3C-SiC [F-43m], Ti on Si's site, neutral, 1e20 defects/cm³ / HSE06 (partly with r2SCAN force constants) + T-matrix and Boltzmann transport (remark: the same calculation in r2SCAN missed its lab check; from a small supercell, whose images affect the defect strongly) / average phonon-defect scattering rate at 2 THz: 0.17 ns⁻¹ / average phonon-defect scattering rate at 3 THz: 1.0 ns⁻¹ / average phonon-defect scattering rate at 4 THz: 4.2 ns⁻¹ / average phonon-defect scattering rate at 6 THz: 83 ns⁻¹ / average phonon-defect scattering rate at 8 THz: 140 ns⁻¹ / average phonon-defect scattering rate at 12 THz: 49 ns⁻¹
corundum-type Ga<sub>2</sub>O<sub>3</sub>, F at the O position (FO), q = +1, defect density 1×10²⁰ cm⁻³, without phonon-carrier scattering / HSE06 (partly with r2SCAN force constants) + T-matrix and Boltzmann transport (remark: the same calculation in r2SCAN missed its lab check on dopants that give free carriers; the defect's scattering is probably a little low) / average phonon-defect scattering rate at 1.5 THz: 0.37 ns⁻¹ / average phonon-defect scattering rate at 2 THz: 1.3 ns⁻¹ / average phonon-defect scattering rate at 3 THz: 7.2 ns⁻¹ / average phonon-defect scattering rate at 4 THz: 23 ns⁻¹ / average phonon-defect scattering rate at 6 THz: 27 ns⁻¹ / average phonon-defect scattering rate at 8 THz: 50 ns⁻¹